Calculated properties

Q: What does hybrid DFT (HSE06) give for a Fe(0001) slab (R-3m) (13.5 Å thin film) (remark: doubtful: it includes the strain energy of another functional's geometry)?
A: The surface formation energy is 2.79 J/m².
When Fe (α (bcc), Im-3m) is measured, the mean surface energy is 2.2 J/m².

Task: estimate the optB86b-vdW result for a V(Te)^0 center (next to 2 Mg, 3 Pb and 1 Sn) in Mg1 Pb3 Sn2 Te6 (P-1) (36-atom simulation cell).
Answer: computed max. energy gap near EF 0.620 eV and computed HOMO-LUMO gap 0.620 eV

Task: estimate the hybrid DFT (HSE06) result for a Ti(Y) center in La1 O2 Y1 (R-3m) (sublattice concentration 1/7) (remark: doubtful: the moment doesn't fit the electron count, so bands are partly filled on this k-mesh).
Answer: computed HOMO-LUMO gap 0.000 eV, M_tot per cell 1.5 μ_B and maximum site-projected spin moment 1.090 μ_B

Task: estimate the hybrid DFT (HSE06) result for a neutral Ga-on-Al antisite in Ga3AlP4 (I212121) (32-atom cell).
Answer: computed max. energy gap near EF 2.296 eV and computed HOMO-LUMO gap 2.296 eV

Task: estimate the DFT (LDA) result for a V(S)^0 center in H2 S1 Se1 Y2 (P-3m1) (24-atom simulation cell) (remark: doubtful).
Answer: computed max. energy gap near EF 0.757 eV

Q: What does DFT (r2SCAN) give for a (100) film of Sr2Pd2Ga (about 10 Å thick (on the ordered crystal's own axes), with Ca for the outermost Sr)?
A: The computed Eg is 0.00 eV.

Q: What does DFT (PBEsol) give for an O(i)^0 center in Al8 Fe4 La1 (I4/mmm) (26-atom simulation cell)?
A: The DOS near EF (about ±0.4 eV) is 0.587 states/eV per atom, the spin polarization around the Fermi energy is -26.94 %, the M_tot per cell is 10.75 μ_B and the maximum site-projected spin moment is 1.580 μ_B.

Q: What does DFT (PBEsol) give for a V(Al)^0 center (next to 6 Ni) in Al2 Cu1 Hf2 Ni3 (P3m1) (32-atom simulation cell)?
A: The DOS near EF (about ±0.4 eV) is 0.577 states/eV per atom.

Task: estimate the AM05 result for a Pd(Rh) center in half-Heusler ScRhTe (sublattice concentration 1/8).
Answer: computed max. energy gap near EF 0.383 eV and computed HOMO-LUMO gap 0.000 eV

Task: estimate the OFR2 result for Rb substituting for Ba in BaPtAuAs2 (Cmme) (1 in 6) (remark: doubtful: it includes the strain energy of another functional's geometry).
Answer: energy of substitution 2.26 eV

Q: What does r2SCAN+rVV10 give for a Co1 Hf2 Ni6(001) slab (C2/m) (5.9 Å thin film)?
A: The work function φ is 4.91 eV.

Task: estimate the DFT (r2SCAN) result for Ge2 Ru3 V1 (P4/mmm).
Answer: V/N 13.5 Å³ per atom

Task: estimate the MS-PBEl result for a Ca1 O6 Pd1 Se1(11-20) slab (P312) (7.5 Å thin film).
Answer: EA 5.49 eV

Q: What does r2SCAN+SOC give for a B1 P1 Ta2(11-20) slab (P6_3/mmc) (6.6 Å thin film)?
A: The work function φ is 4.44 eV.

Q: What does MS1 give for a C(i)^0 center in Al8 Co1 Sc2 (P4/mmm) (33-atom simulation cell)?
A: The DOS near EF (about ±0.4 eV) is 0.298 states/eV per atom.

Task: estimate the r2SCAN+rVV10 result for CoIrCu4In6 (C2/m) (remark: doubtful: the cell and its end members may not have kept one structure).
Answer: enthalpy of mixing ΔH_mix from the P-3m1 end members CoCu2In3 and IrCu2In3 0.448 meV/atom

Task: estimate the PET-OMAD-S (machine-learned potential) result for a neutral C vacancy in Sc4GeCBi (P21/m) (28-atom cell, from the pure elements).
Answer: formation energy 2.05 eV

Task: estimate the PBEsol+DMFT result for a v(S)^0 center (site 2 of 8) in S8 Ta1 V1 W2 (P3m1) (36-atom simulation cell).
Answer: max. long-lived d moment (PM state) 0.589 μ_B and largest instantaneous d-shell magnetic moment 1.880 μ_B

Task: estimate the r2SCAN+SOC result for a Se(P) center in Ba1 O8 P2 Sc1 (P-3m1) (sublattice concentration 1/6) (remark: doubtful: it includes the strain energy of another functional's geometry).
Answer: energy of substitution 4.80 eV

Q: What does DFT (PBEsol) give for a V(Cd)^0 center (next to 3 Se and 1 Te) in Cd3 Se2 Te2 Zn1 (R3m) (32-atom simulation cell)?
A: The computed max. energy gap near EF is 0.682 eV and the computed HOMO-LUMO gap is 0.000 eV.

Q: What does mBEEF give for K3 O9 Pb1 Ta2 (P-3m1)?
A: The DOS near EF (about ±0.4 eV) is 0.477 states/eV per atom.

Task: estimate the WC result for Al2 Co2 Rh1 Ru1 Ti2 (P-4m2).
Answer: DOS near EF (about ±0.4 eV) 0.537 states/eV per atom and maximum site-projected spin moment 0.015 μ_B

Task: estimate the DFT (LDA) result for Co4 Nb5 Pt1 Ru2 (Imm2).
Answer: DOS near EF (about ±0.4 eV) 0.990 states/eV per atom

Task: estimate the hybrid DFT (HSE06) result for a Cu4 Ru1 Y5(110) slab (P4/mmm) (7.2 Å thin film).
Answer: DOS near EF (about ±0.2 eV) 0.632 states/eV per atom